First-principles data

1. GaAl3O6 (R32): r²SCAN crystal density 4.67 g cm⁻³, energy above the convex hull of competing phases 12 meV per atom, crystal binding energy relative to isolated atoms 6.06 eV/atom
2. Mn3Ni24Sn5 (Pm-3m): r²SCAN magnetic moment 0.6 Bohr magnetons per atom
3. rhombohedral CrRh3O6 (R3): r2SCAN+U magnetic moment 0.3 Bohr magnetons per atom
4. monoclinic La2Mg3Ge3 (C2/m): r²SCAN magnetic moment 0.0 Bohr magnetons per atom
5. tetragonal Mn2IrPd2Cu (P4/mmm): r²SCAN crystal density 11.52 g cm⁻³, energy above the convex hull of competing phases 145 meV per atom, crystal binding energy relative to isolated atoms 4.53 eV/atom, density of states at the Fermi energy 0.52 per eV per atom
6. LaCr2Th2N6 (I4/mmm), double counting: following, bands: pbesol, kelvin: 600: PBEsol+DMFT at 600 K proportion of states on the magnetic ions at the poorer edge of the DMFT band gap, defined as 0 if the gap is absent or set by a broad band 0.00 %
7. CuMg17(CN2)18 (C2/m): r²SCAN magnetic moment 0.0 Bohr magnetons per atom
8. tetragonal LiBe4H5(BH4)4 (P-4): HSE06 magnetic moment 0.0 Bohr magnetons per atom
9. In3Mo4N8 (Pmma): r²SCAN enthalpy of formation -0.3 eV/atom
10. orthorhombic Sr2Ca3O5 (Immm): r²SCAN mean atomic volume 15 Å^3/atom
11. Mg3NiTi5N9 (C2/m), (601) surface: r²SCAN E_surf 1.2 J m⁻²
12. tetragonal W5Si2 (P4/nmm): r²SCAN crystal density 15.59 g cm⁻³, energy above the convex hull of competing phases 4 meV per atom, crystal binding energy relative to isolated atoms 7.16 eV/atom, density of states at the Fermi energy 0.22 per eV per atom